Calculated properties

SrO2 [Immm], on the lattice of CaO2
functional: HSE06
computed lowest direct band-gap energy E_dir: 4.427 eV

B3As2Sb [P3m1]
functional: LDA
computed lowest direct band-gap energy E_dir: 1.725 eV